DFT results

ordered PdCoGe0.5Si1.5 (space group Pm) was studied in vdW-DF-cx, where its calculated E_gap equals 0.0 eV.